Calculated properties

At the r²SCAN level, a Ta substitutional on Zr (site 1 of 4) in HfZr₄MoN₆ (space group P3m1, #156) (1 out of 16) shows a substitution energy of 1.09 eV. According to HSE06, Li substituting for Ga in Ca3Ir2Ga (space group R-3c) (1 in 4) has a substitution energy of 1.76 eV. According to r²SCAN+rVV10, a P substitutional on O in BaB₂GeO₆ (space group R3̄, #148) (1 out of 24) has a substitution energy of 7.04 eV. At the MACE-MPA-0 (machine-learned potential) level, a Ge substitutional on In (site 1 of 6) in In₃N₂As (space group P3m1, #156) (1 out of 18) shows a substitution energy of -0.20 eV. According to r²SCAN+D3(BJ)-ATM, a Rh substitutional on Cu in T′-lanthanum copper oxide (space group I4/mmm, #139) (1 out of 5) (remark: doubtful: the run may have ended in a false, metastable or unconverged electronic or spin state) has a substitution energy of 0.53 eV. According to SevenNet-l3i5 (machine-learned potential), a Ni substitutional on Pt in NbPt₂ (space group Immm, #71) (1 out of 18) has a substitution energy of 0.62 eV. According to PBEsol, a La substitutional on Nd in NdBi₂O₄I (space group P4/mmm, #123) (1 out of 4) has a substitution energy of -0.22 eV. According to PBEsol+D3, a Sn substitutional on Te in hexagonal gallium monotelluride (1 out of 16) (remark: doubtful: it includes the strain energy of another functional's geometry) has a substitution energy of 1.67 eV. According to BLYP, an Ag substitutional on Mg in geikielite (magnesium titanium trioxide) (space group R3̄, #148) (1 out of 8) (remark: doubtful: it includes the strain energy of another functional's geometry) has a substitution energy of 6.76 eV. At the r²SCAN level, a Mg substitutional on Zn (site 2 of 3) in Ca₅Zn₃ (space group Fmmm, #69) (1 out of 12) shows a substitution energy of 0.73 eV. At the PBEsol+D3 level, an As substitutional on Ge (6-fold site) in Al₆Ge₅ (space group R3̄c, #167) (1 out of 30) (remark: doubtful: it includes the strain energy of another functional's geometry) shows a substitution energy of 0.02 eV. According to HSE06, an Y substitutional on Sr (site 1 of 2) in Sr₃SbO₆ (space group R3̄, #148) (1 out of 12) has a substitution energy of -5.71 eV. According to optB88-vdW, a Bi substitutional on Ge in Ni₅CuGe₂ (space group Pbam, #55) (1 out of 8) (remark: doubtful: it includes the strain energy of another functional's geometry) has a substitution energy of 2.29 eV. At the vdW-DF-cx level, a Pb substitutional on In in AgCd₂InS₄ (space group I4̄2m, #121) (1 out of 5) (remark: doubtful: it includes the strain energy of another functional's geometry) shows a substitution energy of 1.37 eV. According to HSE06, a N substitutional on C in MgHf₂C (space group R3̄m, #166) (1 out of 13) has a substitution energy of -1.41 eV. At the LDA level, a P substitutional on C in Sc₂ZrAlC (space group P4/mmm, #123) (1 out of 6) (remark: doubtful: it includes the strain energy of another functional's geometry) shows a substitution energy of 0.30 eV. At the HSE06 level, a Cd substitutional on Zn in PdZnF₆ (space group R3̄, #148) (1 out of 4) (remark: doubtful: it includes the strain energy of another functional's geometry) shows a substitution energy of 0.54 eV. At the MACE-MPA-0 (machine-learned potential) level, a Ta substitutional on Zr (site 3 of 3) in Zr₅Ru₆Al (space group C2/m, #12) (1 out of 10) shows a substitution energy of 0.37 eV. At the HSE06 level, a Hg substitutional on In in LiZrPdIn (space group F4̄3m, #216) (1 out of 8) (remark: doubtful: it includes the strain energy of another functional's geometry) shows a substitution energy of 1.20 eV. According to LDA, a Rh substitutional on Li in LiNbO3-type lithium metatantalate (1 out of 8) (remark: doubtful: it includes the strain energy of another functional's geometry) has a substitution energy of 5.75 eV. At the r²SCAN+SOC level, a Br substitutional on Te (site 1 of 2) in ordered Cd₀.₅Hg₀.₅Se₀.₂₅Te₀.₇₅ (space group Pmm2, #25) (1 out of 12) (remark: doubtful: it includes the strain energy of another functional's geometry) shows a substitution energy of -0.16 eV. At the HSE06 level, a P substitutional on Se (2-fold site) in Ag₂TeSe₄ (space group Pbam, #55) (1 out of 16) (remark: doubtful: the cells may differ in a second way, such as a distortion that only some of them made, so their differences needn't come from the stated change) shows a substitution energy of -0.20 eV. According to r²SCAN+rVV10, a Ta substitutional on Nb in TiNbCo₄Al₂ (space group P4̄m2, #115) (1 out of 4) has a substitution energy of -0.14 eV. According to r²SCAN, a Mg substitutional on P in silver orthothiophosphate (space group Pmn2₁, #31) (1 out of 4) has a substitution energy of 0.83 eV.